Q: What does BEEF-vdW give for the (100) surface of Rh3Pt (I4/mmm) (9.5 Å film)?
A: The workfunction is 5.42 eV.

Q: What does AM05 give for BaSr$_3$Bi$_2$S (I4mm)?
A: The average volume per atom is 38.3 A^3/atom.

Q: What does SOGGA give for a neutral Sn vacancy (13-fold site) in Yb2Au3Sn2 (C2/m) (42-atom cell, from the pure elements) (remark: doubtful: it includes the strain energy of another functional's geometry)?
A: The E$_f$ is 2.06 eV.

Q: What does MACE-MPA-0 (machine-learned potential) give for a (101)-oriented surface of Sc$_5$Si$_3$ (I4/mcm) (9.5 Å thin film)?
A: The specific surface energy is 1.25 J/m2.